DFT results

According to DFT (r2SCAN), TiNiSi (space group P63mc) has a calculated band gap of 0.00 eV.
At the HSE12 level, Mg2SiO4 (space group P-3m1) shows a calculated band gap of 7.20 eV. When Mg2SiO4 (forsterite, Pnma) is measured, the band gap is 8.7 eV (300 K, normal-incidence specular reflectance).
According to DD-r2SCANH, Na3In3SeS5 (space group P31m) (at 0.5 GPa) has a calculated band gap of 3.44 eV.
According to LAK, GaB3Sb3As (space group Pmm2) has a calculated band gap of 0.91 eV.
According to r2SCAN+rVV10, CaYCuGa (space group F-43m) has a calculated band gap of 0.00 eV.
At the LDA (VWN) level, Y3Co2Ga (space group P4/mmm) shows a calculated band gap of 0.00 eV.
According to HISS+SOC, WVC2 (space group R-3m) has a calculated band gap of 0.00 eV.
At the hybrid DFT (HSE06) level, RbHgF (space group P4/nmm) (remark: doubtful: it relaxed to a cell whose proportions differ from the given one's by over 8%) shows a calculated band gap of 2.64 eV.
At the DFT-PBEsol level, Sn6SiC (space group P3m1) shows a calculated band gap of 0.00 eV.
According to HSEsol, Ag4Cu2Ga (space group I4/mmm) has a calculated band gap of 0.00 eV.
According to hybrid DFT (HSE06), PdNiSn4 (space group R-3m) (on the lattice of CoNiSn4) has a calculated band gap of 0.00 eV.
According to hybrid DFT (HSE06), AgGaTe2 (space group R3m) has a calculated band gap of 0.00 eV. In experiments on AgGaTe2 (chalcopyrite, I-42d), the band gap is 1.32 eV (300 K).